formula & symmetry & system & theory & remark & result \\
\hline
(11$\bar{2}$0)-oriented MoSi$_{3}$C$_{4}$ surface & P3m1 & 4.6 Å thick film & r²SCAN & - & CBM depth below vacuum 4.97 eV \\
In2GaB3N6 & P-6 & - & MACE-MPA-0 (machine-learned potential) & doubtful: it includes the strain energy of another functional's geometry & mixing energy relative to InB$_{2}$N$_{3}$ and InGa$_{2}$N$_{3}$ in the P63/mcm structure 97.15 meV per atom \\
beta-Ge3N4 & P63/m & (0001) surface, 4.6 Å film & r²SCAN & - & CBM depth below vacuum 5.62 eV \\
InGa$_{5}$Se$_{4}$S$_{2}$ & Cm & 2D sheet, 1L & HSE06@PBE & doubtful & CBM depth below vacuum 3.57 eV \\
TiSiC$_{2}$ & P6$_{3}$mc & - & PET-OMAD-S (machine-learned potential) & - & E$_{form}$ -0.07 eV/atom \\
SnGe$_{5}$ & Imm2 & - & WC & doubtful: it includes the strain energy of another functional's geometry & E$_{form}$ 0.02 eV/atom \\
(11$\bar{2}$0)-oriented NbSiC$_{2}$ surface & P6$_{3}$mc & 6.4 Å thick film & PBEsol & - & mean nearest-neighbour (NN) spacing 1.877 angstrom; film thickness (nucleus to nucleus) 4.641 angstrom; minimum nearest-neighbour distance 1.780 angstrom \\
HfSn$_{4}$S$_{10}$ & C2/m & - & PBE+D3(BJ) & - & E$_{form}$ -0.76 eV/atom \\
In$_{5}$PAs$_{4}$ & Cm & - & r²SCAN & - & a-axis lattice constant 7.431 angstrom; cell length b 4.291 angstrom; c 17.69 angstrom \\
SnF4 & I4/mmm & under +0.8% of biaxial strain in the (001) plane & rev-vdW-DF2 & - & calculated largest eigenvalue gap in the neighborhood of the Fermi level 3.051 eV; calculated HOMO-LUMO gap 3.051 eV \\
ZrCuSiAs & P4/nmm & substitutional Ta on the Zr site, sublattice concentration 1/8 & PBEsol & - & a-axis lattice constant 3.622 angstrom; c 9.525 angstrom; average nearest-neighbor distance at the 8-coordinate dopant site 2.707 angstrom; relative change in mean atomic volume -0.807 % \\
hcp gold & - & - & PBE & doubtful & DOS near E$_{F}$ (about ±0.4 eV) 0.313 states/eV per atom \\